Calculated properties

Formula  Symmetry  System  Method  Remark  Result
zinc-blende gallium arsenide  F-43m  gallium self-interstitial, charge +1, atom: As with 5 Ga at 2.46 to 2.88 Å, 2.9 Å from the defect  HSE06 ΔSCF on r2SCAN geometries  such values missed their lab check; one k-point can split like atoms by about 0.3 eV  As 3d core-electron binding energy shift (ΔCEBE) relative to the pristine lattice 0.29 eV
gaseous RhCp(CO)(SMe2)  -  name: carbonyl(cyclopentadienyl)(dimethyl sulfide)rhodium  ωB97M-V//ωB97X-D3(BJ)  not checked against measurements  VIE 6.64 eV; ionization energy (adiabatic) 6.31 eV; adiabatic electron affinity (AEA) 0.01 eV; vertical electron detachment energy of the anion 0.83 eV
two-atom system of uncharged Pd and Ir in free space  -  energies in the center-of-mass system, classical scattering by the repulsive branch of the lowest state identified  scalar-relativistic MP2  not checked against measurements  transport cross section at 100 eV 5.07 Å²
reaction of Si(OH)₃–NHBH₂ (model compound for SiBN) with HF and the H₃O⁺ ion that cleaves the Si–N linkage in water  -  3 additional explicit water molecules, 1 M preassociated etchant, associative pathway  ωB97M-V/C-PCM//B3LYP-D4  this method missed its lab check; the change with temperature is unreliable; ωB97M-V's Si-N barriers are far below those from measured etch rates  base-10 logarithm of the per-bond Eyring rate in s⁻¹ at 80 °C and a pre-associated etchant concentration of 1 mol L⁻¹ 0.6